Simulation summary

When Ni3Sn-type Mg3Cd is calculated with r2SCAN meta-GGA, the reflectance (450 nm) is 87 %, the reflectance (550 nm) is 86 %, the reflectance (633 nm) is 84 % and the reflectance (650 nm) is 84 %. When In4Sn3O12 in P1 is calculated with HSE06 hybrid DFT, the computed least direct gap is 2.79 eV, the computed band gap with spin-orbit coupling is 2.75 eV and the computed least direct gap with spin-orbit coupling is 2.79 eV. In the lab, In4Sn3O12 (R-3) shows an optical gap of 3.5 eV (rough estimate from transmission spectrum, degenerate n-type sputtered film, optical transmission).